First-principles data

Within harmonic transition-state theory on rev-vdW-DF2, SiI2OC(CH3)(CHC(CH3)(O))* → SiIOC(CH3)(CHC(CH3)(O))* + I* on Si-terminated CoSi2(111) (remark: this method missed its lab check on barriers) is found to have a log10(kf/s⁻¹) at 200 °C of 11.9, a log10(kf/s⁻¹) at 300 °C of 12.0, a log10(kf/s⁻¹) at 400 °C of 12.0 and a log₁₀(k_−1/s⁻¹), reverse step, per site with θ = 1 for each reacting adsorbate, T = 300 °C of 9.4.
BCl3 adsorbed on Cl-terminated Si(100)-(2×1), one Cl per surface dimer atom (surface cell area 1.18 nm²) was studied in r²SCAN+rVV10, where its nearest-neighbor distance from the molecule's B to surface Cl equals 3.33 Å.
the aqueous cleavage of the Si-Si bond of Si(OH)3-SiH3 (a cluster model of silicon) by HF2⁻ (4 further explicit waters, etchant at 1 mol/L, associative path) was studied in ωB97M-V/C-PCM//B3LYP-D4 (remark: this method missed its lab check; the change with temperature is unreliable), where its log10(k_Eyring/s⁻¹) per bond at 80 °C with 1 mol/L etchant equals 4.6.
interstitial Al in H-free amorphous SiOC at 9% C (energetically preferred site of each cell, arithmetic mean over cells) was studied in HSE06 on r²SCAN geometries (remark: not checked against measurements; the glass is a bond-switching model), where its (1+/3+) charge transition level above the VBM equals 1.90 eV and its (0/1+) charge transition level above the VBM equals 3.51 eV.